DFT results

formula  symmetry  case  functional  remark  result
F-for-O substitution in amorphous In-Ga oxide with 3 In to every 1 Ga  -  at an O site originally bonded to Ga at 1.84 Å, Ga at 1.98 Å, In at 2.24 Å, In at 2.43 Å  DD-PBE0  a learned potential made the glass; not checked against measurements; one site in one model  Fermi level, counted upwards from the conduction band minimum, at which the ion takes two electrons and parts into a neutral O vacancy and a distant ion (charge +1) 0.65 eV
the reaction Ni(CH2CHCH2)2* → Ni(CH2CHCH2)* + CH2CHCH2* on Ni-terminated δ-Ni2Si(100) (axes b < a < c) precovered with 13.4 Si per nm²  -  1.05 nm² cell  rev-vdW-DF2  this method missed its lab check on clean surfaces' barriers; the surface itself rearranges; the clean surface was searched harder than the layer; it binds differently on the clean surface  change in apparent activation energy relative to the clean surface, both measured from the gas phase 0.07 eV
(Sc, P) co-doped rutile TiO<sub>2</sub> with 1 Sc and 1 P on Ti sites in 16 formula units  -  lowest arrangement found, stress-free, space group Fmm2  r2SCAN+rVV10  not checked against measurements  fraction of O character at the top of the valence band 0.97; proportion of the conduction band edge derived from titanium states 0.95; proportion of the conduction band edge derived from oxygen states 0.05
BiSbTe<sub>3</sub>  P2/m  chromium interstitial defect (Cr<sub>i</sub>), an ordered alloy  DD-RSH-CAM  an unsure finite-size correction; a lower state may be missing; spin-orbit coupling matters here, and is left out; less sure for a partly filled d or f shell; a charge may not be stable; this method missed its lab check  (2+/+) level relative to the valence band maximum 0.28 eV; (2+/+) level's depth below the conduction band minimum 0.19 eV
reaction of the HF<sub>2</sub>⁻ anion with Zr(OH)<sub>3</sub>–OZr(OH)<sub>3</sub> (model compound for ZrO<sub>2</sub>) that cleaves the Zr–O linkage in water  -  6 further explicit waters, etchant at 1 mol/L, a path on which the metal first binds the new group  PBE0-D3(BJ)/SMD//B3LYP-D4  this method missed its lab check; the change with temperature is unreliable; the metal has fewer neighbors than in many solids, so may react far more easily than its film; the metal may hold too few waters; ωB97M-V's barriers on metals are below measured ones; forms with a further bridge, which can be much lower, were left out  lg(k/s⁻¹) per bond from Eyring theory at 80 °C and c(etchant) = 1 mol/L 4.4
bare (111)-oriented Rh  -  band of the Rh-C stretch of C bonded to Ni, O and Rh (mixed with the skeletal bend at Ni bonded to three C and three Rh; one mode per cell) at the reacting site after the step Ni(CO)4 → Ni(CO)3* + CO*, 1.0 nm² cell  r2SCAN+rVV10  not checked against measurements; the product may have lower forms  absolute IR intensity A per cell (E-field perpendicular to the surface) 1.8 km/mol
Si<sub>2</sub>N<sub>2</sub>O (amorphous)  -  reaction Si-N + H2S → Si-SH + H-N of one molecule with one Si-N bond, at one 1.87 Å bond picked for a low transition state and for a low product, with the attacked Si bonded to 1 O and 3 N, and the leaving N to 3 Si at angles of 89° and 153° to the bond  PBE0-D3(BJ) on r2SCAN+rVV10 geometries  a learned potential made the glass  computed E<sub>g</sub>(Γ) before the molecule arrives 4.96 eV; computed band gap E<sub>g</sub> of the simulation cell (Γ point, pre-reactive complex) 4.91 eV; computed band gap E<sub>g</sub> of the simulation cell (Γ point, product) 5.10 eV
GaSb (gallium antimonide)  -  chlorine atom occupying an antimony lattice site (ClSb), charge +2, no free-carrier scattering, 1e20 defects/cm³  r2SCAN + T-matrix and Boltzmann transport  this method missed its lab check on dopants that give free carriers; rough, as an atom is too loosely held to be harmonic  κ<sub>L</sub> (300 K, defect mass perturbation only) 28.6 W/(m K)
hydroxylated (-111) surface of monoclinic HfO<sub>2</sub> with 2.3 terminal OH/nm² and 2.3 bridging OH/nm²  -  band of the bend of OH bonded to two Hf (the higher in wavenumber of 2 such; one mode per cell) at the reacting site before the step O-H* + GaEt3 → O-GaEt2* + C2H6, 1.3 nm² cell  rev-vdW-DF2  not checked against measurements  absolute IR intensity A per cell (E-field perpendicular to the surface) 0.2 km/mol
aqueous etching of the B–O linkage of the cluster B(OH)F-OSi(OH)<sub>3</sub>, modelling borosilicate glass, by HF in combination with HCl  -  3 further explicit waters, etchant at 1 mol/L, its parts already together, associative path  LC-ωPBE-D3(BJ)/SMD//B3LYP-D4  this method missed its lab check; no saddle was found, so a constrained structure stands in for it  Gibbs free energy change from the isolated reactants to the third transition state (coupled B-O cleavage and H transfer) at 25 °C 28.0 kJ/mol
free-standing (110)-cut membrane of rutile-structured SnO<sub>2</sub> (P42/mnm) comprising 6 cationic layers  -  2×1 cell, bare, doped with 2 Ga for Sn and 1 O vacancy per 43 Å² cell, dopants in the second cation layer  PBEsol on r2SCAN+rVV10 geometries  the same calculation in r2SCAN+rVV10 missed its lab check  Ga segregation energy relative to the film center, negative when favorable 0.044 eV per Ga
layered hexagonal (held flat) GaN with Mg on 8.33% of the cation sites and Ta on 4.17% of the cation sites  -  stress-free, one quasi-random Ga42Mg4Ta2N48 cell  r2SCAN+rVV10  -  average effective coordination number of N 3.7; mean bond length around N 1.959 Å